Computed values

We ran DFT-PBEsol on randomly distributed Al vacancies in Al₆Re (Cmcm) (6.1 per 100 lattice sites, or 7% of the Al sites) (remark: the perfect host distorts too; many defects may have changed form on relaxing; not fully relaxed) and found that its minimum interatomic distance r_min for Re-Re pairs is 4.31 angstrom, its smallest separation between any rhenium atom and its nearest aluminum neighbour is 2.46 angstrom and its minimum interatomic distance r_min for Al-Al pairs is 2.47 angstrom.